DFT results

We ran DFT (PBEsol) on ordered Rb0.5Cs0.5ZnAs0.75P0.25 (space group Cm, no. 8) and found that its directional harmonic mean hole mass ⟨1/m_h*⟩⁻¹ is 0.105 m_0, its G_H is 23.78 GPa, its polycrystalline Young's modulus (Hill) is 58.15 GPa, its max. Γ phonon freq. (computed cell) is 306.2 cm-1, its ΔH_mix relative to RbCsZn2P2 (P-3m1) and RbCsZn2As2 (P-3m1) is 2.801 meV per atom and its ν (Hill average) is 0.223.
We ran DFT (r2SCAN) on SnGeSi4 (space group Imm2, no. 44) (at a pressure of 0.5 GPa) (remark: without LO-TO splitting) and found that its ω_max(Γ) is 468 cm-1.
When CrHfAs2 (space group P-3m1) (+2% biaxial strain in the (0001) plane, other dimensions held) is calculated with hybrid DFT (HSE06), the calculated energy band gap is 0.0 eV.
We ran DFT (LDA) on zinc-blende GaSb (space group F-43m) (at 1.5 GPa) and found that its cell volume per atom is 27 Å³/atom.
When Mg3HgS4 (space group P-43m) (+2% biaxial strain in the (110) plane) is calculated with DFT (r2SCAN) (remark: without LO-TO splitting), the ω_max(Γ) is 333 cm-1.
We ran B3PW91 on Zn2Be3Te5 (zinc beryllium telluride) (space group I-4m2, no. 119) and found that its calculated energy band gap is 3.1 eV.
We ran DFT (r2SCAN) on Ba3GeS3O2 (space group Cmm2) (remark: doubtful) and found that its directional harmonic mean hole mass ⟨1/m_h*⟩⁻¹ is 0.728 m_0.
When intermetallic CoSn (space group P2_1/m, no. 11) is calculated with PBEsol+DMFT, the largest persistent d-electron local moment in the paramagnet is 0.360 Bohr magnetons, the maximum equal-time d-shell moment is 1.427 Bohr magnetons and the mass enhancement factor is 1.621.
When lithium orthoniobate (Li3NbO4) (space group I4/mmm, no. 139) ((110) plane strained biaxially by -0.75%) is calculated with hybrid DFT (HSE06), the calculated lowest direct band-gap energy E_dir is 2.728 eV, the E(ε) − E(0) is 0.761 meV per atom and the average in-plane stress (σ_xx + σ_yy)/2 (tensile > 0) is -1.850 GPa.
When ordered Sn0.5Ge0.5S0.25Se0.75 (space group Pm, no. 6) is calculated with DFT (r2SCAN), the directional harmonic mean hole mass ⟨1/m_h*⟩⁻¹ is 0.435 m_0.
We ran DFT (PBEsol) on LaPtGe2As (space group I4mm, no. 107) and found that its K_0 is 105 GPa.
We ran PET-OMAD-S (machine-learned potential) on In2Ga2P3Bi (space group R3m) and found that its G_H is 27.19 GPa, its polycrystalline Young's modulus (Hill) is 70.56 GPa, its C11 is 96.79 GPa, its C12 is 39.58 GPa, its C13 is 34.60 GPa and its C33 is 112.5 GPa.
We ran DFT (r2SCAN) on CuAg2Al3S6 (copper silver aluminum sulfide) (space group C2, no. 5) and found that its effective mass of electrons is 0.25 m_0.
As measured, ZnO (F-43m) has a = 4.47 Å (zinc-blende). As measured, ZnO (zincite, P63mc) has a density of 5.68 g/cm³ (from specific gravity). We ran DFT (PBEsol) on zinc(II) oxide (ZnO) (space group F-43m, no. 216) and found that its a-axis lattice constant is 4.550 angstrom, its mass density is 5.737 g cm⁻³ and its mean distance to the closest neighbouring atom is 1.970 angstrom.
We ran MACE-MPA-0+D3(BJ) (machine-learned potential) on ordered ZnGePSb0.5As0.5 (space group P1, no. 1) ((001) plane strained biaxially by +1.6%) and found that its cell volume per atom is 23 Å³/atom.
We ran r2SCAN-L on BeMgCd2TeSe3 (space group Cm, no. 8) and found that its effective mass of electrons is 0.17 m_0.